Computed values

Mo2AlKO8 in #164
functional: r2SCAN+rVV10
shear modulus: 32 GPa
Young's modulus: 80 GPa

Ca9Si5 in #176
functional: r2SCAN
shear modulus: 27 GPa
Young's modulus: 66 GPa

PaTlO3 in #221, neutral O vacancy defect, O-rich chemical potentials
functional: r2SCAN
formation energy: 5.7 eV

Sc3Cu4Si4 in Immm, (011) surface
functional: r2SCAN
work function: 4.1 eV

sudovikovite (PtSe2)
functional: optB86b-vdW
density: 9.49 g/cm³
energy above competing phases: -91 meV/atom
states at Fermi level: 0.26 per eV per atom
lab value: density 9.53 g/cm³

α-B2O3 in P3121
functional: r2SCAN
depth of the self-trapped hole's level: 2.21 eV
hole self-trapping energy: 0.829 eV

MoCrLaCaO6 in #7, (010) surface plane
functional: PET-MAD, on structures that it relaxed and DFT didn't
remark: on (010), C next to Cr, H to Cr and O
barrier to splitting gaseous CH4 by a learned potential, which relaxed the structures: 1.05 eV
barrier to splitting adsorbed CH4 by a learned potential, which relaxed the structures: 1.42 eV
transition-state energy for splitting CH4 by a learned potential, which relaxed the structures: 1.05 eV

Cu2GeTeSe2 in Imm2
functional: r2SCAN
volume: 23 Å³ per atom

ordered NaBr0.5Cl0.5 in #166, (10-17) surface plane
functional: r2SCAN+rVV10
surface energy: 0.4 J/m²

ordered Mg0.5Zn0.5Ag in #225
functional: r2SCAN
net magnetic moment: 0.0 μB per atom

Ag4MgSc3 in #166, (01-18) surface plane
functional: r2SCAN
work function: 3.7 eV

Li2SiO3 in #36
functional: G0W0@r2SCAN
computed band gap by G0W0: 9.03 eV